compound, symmetry, system, theory, remark, result
Gd3NbO7, P-1, "(102) surface, ending in O over O and O", r²SCAN, -, height of occupied surface states above the valence-band maximum (VBM) 0.24 eV; empty surface state depth below EC 0.11 eV; tensile surface stress τ averaged over in-plane directions 2.3 N/m
lanthanum oxyselenide(01-11) slab, No. 164, terminated by O over La, r²SCAN, -, height of occupied surface states above the valence-band maximum (VBM) 0.25 eV; tensile surface stress τ averaged over in-plane directions 1.0 N/m
C10H10N8Ni(110) slab, No. 2, "terminated by H over a half layer of C6H4N6, C, HN, C, H, Ni, H, N, CHN, H, CH, C3HN2, C3HN2, CH, H, CHN, N, H, Ni, H, C, HN, C, H, C6H4N6, H, C and N", r2SCAN+rVV10, -, height of occupied surface states above the valence-band maximum (VBM) 0.35 eV; empty surface state depth below EC 0.26 eV; tensile surface stress τ averaged over in-plane directions 0.1 N/m
Rb2Se3, Cmc21, "(010) surface, ending in Se over 2 Se", r2SCAN+rVV10, -, height of occupied surface states above the valence-band maximum (VBM) 0.49 eV; tensile surface stress τ averaged over in-plane directions 0.0 N/m
Zn3P2S8(111) slab, No. 118, terminated by 4 S over 3 Zn, r²SCAN, -, height of occupied surface states above the valence-band maximum (VBM) 0.16 eV; tensile surface stress τ averaged over in-plane directions -0.2 N/m
ZnGa2VO6(110) slab, No. 15, terminated by O over O and V, r2SCAN+U, -, height of occupied surface states above the valence-band maximum (VBM) 0.54 eV; tensile surface stress τ averaged over in-plane directions 2.5 N/m
CaMnF5(11-2) slab, No. 15, terminated by F over F and F, r2SCAN+U, -, height of occupied surface states above the valence-band maximum (VBM) 0.31 eV; tensile surface stress τ averaged over in-plane directions 0.7 N/m
α-cristobalite GeO2, P41212, "(001) surface, ending in O over Ge", r²SCAN, -, height of occupied surface states above the valence-band maximum (VBM) 1.47 eV; tensile surface stress τ averaged over in-plane directions 0.4 N/m
Na2CuAs, Cmcm, "(310) surface, ending in As over Na", r²SCAN, -, height of occupied surface states above the valence-band maximum (VBM) 0.26 eV; tensile surface stress τ averaged over in-plane directions -0.2 N/m
pyroxmangite (manganese metasilicate), -, "(01-1) surface plane, terminated by O (out of MnSiO4) over Mn, O, MnSiO3 (out of MnSiO4), O, MnSi, MnO2, 2 O, MnSi2O2, O, MnO3 and MnSi2", r2SCAN+U, -, height of occupied surface states above the valence-band maximum (VBM) 0.35 eV; tensile surface stress τ averaged over in-plane directions 1.3 N/m
Ba6Mn5O16(001) slab, No. 64, terminated by a half layer of O over Mn, r2SCAN+U, -, height of occupied surface states above the valence-band maximum (VBM) 0.58 eV; empty surface state depth below EC 0.29 eV; tensile surface stress τ averaged over in-plane directions 0.1 N/m
NaBC4O8, Cmcm, "(101) surface, ending in half a plane of O over half a plane of O, half a plane of C, half a plane of NaB, half a plane of C, half a plane of O, half a plane of O and 2 O", r²SCAN, -, height of occupied surface states above the valence-band maximum (VBM) 0.20 eV; tensile surface stress τ averaged over in-plane directions 0.2 N/m
HfZrO4, I41/a, "(001) surface, ending in 2 O over HfZr", r²SCAN, -, height of occupied surface states above the valence-band maximum (VBM) 0.69 eV; tensile surface stress τ averaged over in-plane directions 2.5 N/m
Ag2MgF8(001) slab, No. 14, "terminated by F (out of AgF) over F, Ag (out of AgF), F, F, Mg, F, F, AgF, F, F, AgF and F", r²SCAN, -, height of occupied surface states above the valence-band maximum (VBM) 0.52 eV; tensile surface stress τ averaged over in-plane directions 1.2 N/m
KGW(11-1) slab, No. 15, terminated by O over K, r²SCAN, -, height of occupied surface states above the valence-band maximum (VBM) 0.16 eV; tensile surface stress τ averaged over in-plane directions 0.9 N/m
La3CoO6(110) slab, No. 36, "terminated by O over La, O and Co", r2SCAN+U, -, height of occupied surface states above the valence-band maximum (VBM) 0.14 eV; tensile surface stress τ averaged over in-plane directions -0.1 N/m
Zr3WN6(010) slab, No. 36, terminated by 2 N over N, r²SCAN, -, height of occupied surface states above the valence-band maximum (VBM) 0.27 eV; tensile surface stress τ averaged over in-plane directions 1.2 N/m
barium antimonate(0001) slab, No. 162, terminated by a half layer of Ba over 3 O, r²SCAN, -, height of occupied surface states above the valence-band maximum (VBM) 0.21 eV; tensile surface stress τ averaged over in-plane directions -0.7 N/m
BaMnBiF(100) slab, No. 129, terminated by BaMnBiF over BaMnBiF, r2SCAN+rVV10, -, height of occupied surface states above the valence-band maximum (VBM) 0.27 eV; tensile surface stress τ averaged over in-plane directions 0.0 N/m
CsNaMoO4·2H2O(010) slab, No. 19, "terminated by a half layer of O over H, a half layer of O and MoOH", r²SCAN, -, height of occupied surface states above the valence-band maximum (VBM) 0.83 eV; tensile surface stress τ averaged over in-plane directions -0.2 N/m
potassium manganate(VII), No. 62, "(100) surface plane, terminated by KO over O", r²SCAN, -, height of occupied surface states above the valence-band maximum (VBM) 0.14 eV; tensile surface stress τ averaged over in-plane directions 0.1 N/m
SrYCuSe2S, Cmcm, "(011) surface, ending in Cu over Se", r²SCAN, -, height of occupied surface states above the valence-band maximum (VBM) 0.52 eV; tensile surface stress τ averaged over in-plane directions 1.0 N/m
AgRh(SO4)2(110) slab, No. 12, "terminated by a half layer of O over S, a half layer of O and 2 O", r²SCAN, -, height of occupied surface states above the valence-band maximum (VBM) 0.42 eV; empty surface state depth below EC 0.44 eV; tensile surface stress τ averaged over in-plane directions 0.5 N/m
praseodymium metaborate(010) slab, No. 15, terminated by 2 B over 2 O, r²SCAN, 4f levels left out, height of occupied surface states above the valence-band maximum (VBM) 0.10 eV; tensile surface stress τ averaged over in-plane directions 0.5 N/m
Ba2Cu(BO3)2(001) slab, No. 12, terminated by Ba over 2 O, r²SCAN, -, height of occupied surface states above the valence-band maximum (VBM) 0.24 eV; tensile surface stress τ averaged over in-plane directions 0.7 N/m
BaLaAgSe2S, Cmcm, "(001) surface, ending in half a plane of BaAgS over Se", r2SCAN+rVV10, -, height of occupied surface states above the valence-band maximum (VBM) 0.18 eV; tensile surface stress τ averaged over in-plane directions -0.1 N/m
RbPbIO6(10-12) slab, No. 182, terminated by O over O and 2 O, r²SCAN, -, height of occupied surface states above the valence-band maximum (VBM) 1.17 eV; empty surface state depth below EC 0.24 eV; tensile surface stress τ averaged over in-plane directions 0.1 N/m
SiTe2, I-42d, "(001) surface, ending in half a plane of Te over Si", r2SCAN+rVV10, -, height of occupied surface states above the valence-band maximum (VBM) 0.11 eV; tensile surface stress τ averaged over in-plane directions 0.1 N/m
C14H28Cu2O20, P-1, "(010) surface, ending in H (out of HO) over H, H (out of H2O), HO (out of H2O), O (out of HO) and H", r2SCAN+rVV10, -, height of occupied surface states above the valence-band maximum (VBM) 0.13 eV; tensile surface stress τ averaged over in-plane directions 0.5 N/m
MgHf2O5, Cmcm, "(100) surface, ending in MgHf2O5 over MgHf2O5", r²SCAN, -, height of occupied surface states above the valence-band maximum (VBM) 0.51 eV; empty surface state depth below EC 0.49 eV; tensile surface stress τ averaged over in-plane directions 1.4 N/m
vacancy-ordered double perovskite rubidium hexachlorozirconate(331) slab, -, terminated by 2 Cl (out of RbCl3) over RbCl (out of RbCl3) and Zr, r2SCAN+rVV10, -, height of occupied surface states above the valence-band maximum (VBM) 0.10 eV; tensile surface stress τ averaged over in-plane directions 0.0 N/m
LaTiSbO6(10-12) slab, No. 163, terminated by 2 O over 2 O and TiSb, r²SCAN, -, height of occupied surface states above the valence-band maximum (VBM) 0.52 eV; tensile surface stress τ averaged over in-plane directions 1.0 N/m